{"formula": "OH-covered a-SiO2 with 4.1 OH sites per nm²", "case": "reaction O-H* + GaMe3 → O-GaMe2* + CH4 (first ligand exchange), 1.45 nm² surface cell", "xc": "transition-state theory on HSE06-D3(BJ)//r²SCAN+rVV10 with a CCSD(T) cluster correction", "remark": "r2SCAN+rVV10 missed its lab check on barriers; one patch of a glass that a learned potential made", "log10 surface reaction rate constant (s⁻¹, from the adsorbed state, 300 °C)": 9.0, "log10 surface reaction rate constant (s⁻¹, from the adsorbed state, 400 °C)": 9.6}
{"formula": "Si(100)-(2×1), with one H on each dimer atom", "case": "etch step (*Si)2(*SiH)SiH + H2O(g) + H2O(g) → (*Si)2SiH(OH) + *SiH2 + H2O(g) (H2O breaking the Si-Si dimer bond, with a second H2O as the proton's relay), 1.18 nm² cell", "xc": "transition-state theory on r²SCAN+rVV10", "remark": "this method missed its lab check on barriers", "log10 k_ads→TS (s⁻¹) at 25 °C, adsorbed state as reactant": -8.4, "log10 k_ads→TS (s⁻¹) at 250 °C, adsorbed state as reactant": -0.6, "log10 k_ads→TS (s⁻¹) at 600 °C, adsorbed state as reactant": 3.4}